First-principles data

rev-vdW-DF2 gives Zr2WTiSe8 (space group #10) an enthalpy of formation of -1.00 eV/atom.

r²SCAN predicts that Cd9Zn2HgS12 (space group #8) has an enthalpy of formation of -0.77 eV/atom.